Computed values

Q: What does MACE-MPA-0+D3(BJ) (machine-learned potential) give for Zn4GeSi3As8 in P-4?
A: The C44 is 42.89 GPa, the isotropic Poisson ratio (VRH) is 0.327, the speed of sound (longitudinal, polycrystalline) is 4.895 km s⁻¹, the vt (polycrystal) is 2.485 km s⁻¹ and the Debye characteristic temperature from elastic data is 296.9 K.